Computed values

We ran HSE on CaC2-III and found that its theoretical band gap is 3.59 eV.
When CsKGaInCl6 (space group #146) is calculated with optB88-vdW, the theoretical band gap is 1.57 eV.
We ran HSE on BaLiSi (space group #194) and found that its theoretical band gap is 0.00 eV.
We ran HSE on Y6CN2O3 (space group #12) and found that its theoretical band gap is 0.00 eV.
When NaCu2AsTe4 (space group #121) is calculated with PBEsol+D3 (remark: doubtful: the gap is so narrow that the bands may be crossed or inverted), the theoretical band gap is 0.07 eV.
When TlAlSSe (space group #6) is calculated with vdW-DF-cx, the theoretical band gap is 0.00 eV.
We ran PBEsol+D3(BJ) on Cd2Hg2ZnSe5 (space group R3m) (+1.2% biaxial strain in the (10-10) plane) and found that its theoretical band gap is 0.00 eV.
We ran PBE0 on Al4BAs3Sb2 (space group R3m) (at 2 GPa) and found that its theoretical band gap is 0.52 eV.